First-principles data

Within DFT-PBEsol, CsCuF6 (R-3) is found to have a heat of formation of -1.47 eV per atom.
Within hybrid DFT (HSE06), ordered ZrFe₄Si₀.₅Ge₁.₅ (Amm2, orthorhombic) (spin-paired calculation) is found to have an electronic density of states near the Fermi level (within about 0.4 eV) of 0.525 states/eV per atom and an E − EFM (reference started ferromagnetic) of 1503 meV per Fe atom.
Mg2 Mo1 N4 Zr1 (P2/m, monoclinic) was studied in AM05 (remark: doubtful: it includes the strain energy of another functional's geometry), where its heat of formation equals -1.19 eV per atom.
Ba4Zr3Se10 (I4/mmm) was studied in TASK, where its theoretical direct gap Eg,dir equals 1.203 eV.